Simulation summary

Crystal, Space group, lab value, Method, Bulk modulus B [GPa]
bcc Cs, -, bulk modulus 2 GPa (300 K), PBEsol, 2
AuInTe2, R3m, -, PET-OMAD-S (machine-learned potential), 46